Calculated properties

1. HfAl2O5 with an amorphous structure, one Ne atom: r2SCAN on r2SCAN+rVV10 geometries (remark: not checked against measurements; a learned potential made the glass) binding energy at the deepest site in the host (free gas as zero, negative if bound, median across 5 cells) 0.63 eV
2. amorphous Ga2O3, one triplet O2 molecule: r2SCAN+rVV10 (remark: not checked against measurements; a learned potential made the glass; the search can miss sites where the gas takes an electron or reacts) binding energy at the deepest site in the host (free gas as zero, negative if bound, median across 5 cells) 0.57 eV, incorporation energy with zero-point correction at the most stable site (from the free gas, negative if exothermic, median over 5 cells) 0.62 eV
3. ZrSiO4 with an amorphous structure, one triplet O2 molecule: rev-vdW-DF2 on r2SCAN+rVV10 geometries (remark: not checked against measurements; a learned potential made the glass; the search can miss sites where the gas takes an electron or reacts) binding energy at the deepest site in the host (free gas as zero, negative if bound, median across 5 cells) 0.18 eV
4. GeS2 with an amorphous structure, one N2 molecule: r2SCAN on r2SCAN+rVV10 geometries (remark: not checked against measurements; a learned potential made the glass) binding energy at the deepest site in the host (free gas as zero, negative if bound, median across 5 cells) 0.01 eV
5. InGaZnO4 with an amorphous structure, one Kr atom: r2SCAN+rVV10 (remark: not checked against measurements; a learned potential made the glass; in some cells the energy may include a settling of the glass) binding energy at the deepest site in the host (free gas as zero, negative if bound, median across 5 cells) 1.68 eV, incorporation energy with zero-point correction at the most stable site (from the free gas, negative if exothermic, median over 5 cells) 1.71 eV
6. Y2O3 with an amorphous structure, one H2 molecule: r2SCAN+rVV10 (remark: not checked against measurements; a learned potential made the glass; for the intact gas, which may also react with the glass; in some cells counted from a lower form of the glass) binding energy at the deepest site in the host (free gas as zero, negative if bound, median across 5 cells) 0.01 eV, incorporation energy with zero-point correction at the most stable site (from the free gas, negative if exothermic, median over 5 cells) 0.17 eV